DFT results

Calculations on a surface Hf atom (bonded to 5 O and N, and to O of the adsorbate; 1.3 Å below the adsorbate-free surface's top heavy atom) beside intact adsorbed H2O2 on aminated monoclinic HfO2(001), with 3.8 bridging NH2 and 3.8 bridging OH per nm² (coverage 0.95 per nm²) with r2SCAN ΔSCF on r2SCAN+rVV10 geometries (remark: its lab check passed, but had no case like this; the surface is metastable, as it has a lower form; less sure for a transition metal in a compound) yield a Hf 4f7/2 CLS relative to the substrate component of -0.17 eV, an initial-state contribution to the Hf 4f7/2 core-level shift relative to the substrate peak of -0.32 eV and a screening component of the substrate-referenced hafnium 4f7/2 binding-energy shift of 0.15 eV.